First-principles data

crystal	case	functional	ionisation energy [eV]	observed
wurtzite aluminium nitride(10-10) surface	slab thickness = 5.4 Å	PBEsol	5.82	AlN (P63mc): ionisation energy 9.5 eV (air-exposed epitaxial film, unchanged after sputter and anneal, synchrotron ARUPS)